Computed values

DFT (PBEsol) gives SrPdAg4 in P-6m2 (-2% biaxial strain in the (10-10) plane) a lowest optical phonon frequency at Γ (imaginary shown as negative) of 55.85 cm⁻¹.